First-principles data

Formula  Space group  Method  Remark  Magnetic moment [Bohr magnetons per atom]
SrCe5Ni3  P4/mmm, no. 123  r2SCAN  the magnetic order is undecided  0.00
SnO  Pbca  r2SCAN+rVV10  -  0.00